{"compound": "α-barium pyrophosphate", "system": "(0 0 1) surface, top layer Ba, then 2 O", "method": "r2SCAN", "surface energy [J/m2]": 0.81}
{"compound": "Cu2As (copper arsenide)", "space_group": "P4/nmm", "system": "(1 0 0) surface, top layer Cu2As, then Cu2As", "method": "r2SCAN", "surface energy [J/m2]": 0.89}
{"compound": "Ca-Ir-Ga compound Ca4IrGa", "space_group": "C2/c", "system": "(1 1 -1) surface, top layer Ca, then Ca and Ir", "method": "r2SCAN", "surface energy [J/m2]": 0.72}
{"compound": "ilmenite-type manganese metagermanate", "space_group": "R-3", "system": "(01-12) surface, top layer O, then O and Mn", "method": "r2SCAN+U", "surface energy [J/m2]": 1.20}
{"compound": "Ca2ScRuO6 (calcium scandium ruthenium oxide)", "space_group": "P2_1/c", "system": "(1 0 -1) surface, top layer O, then O and O", "method": "r2SCAN", "surface energy [J/m2]": 1.47}
{"compound": "BaSrTiSe4", "space_group": "P21/m", "system": "(001) surface, ending in Ba over Se", "method": "r2SCAN+rVV10", "surface energy [J/m2]": 0.52}
{"compound": "La5AuSe4 (lanthanum gold selenide)", "space_group": "Immm", "system": "(0 1 1) surface, top layer a half-occupied layer of Au, then La", "method": "r2SCAN+rVV10", "surface energy [J/m2]": 1.03}
{"compound": "niobium disulfide", "space_group": "R-3m", "system": "(0001) surface, top layer S, then Nb", "method": "r2SCAN+rVV10", "surface energy [J/m2]": 0.19}